Calculated properties

At the DFT (PBE) level, the (010) surface of CdZn3O4 (Cm) (8.3 Å film) (remark: doubtful: it includes the strain energy of another functional's geometry) shows a surface energy γ of 0.9 J/m^2.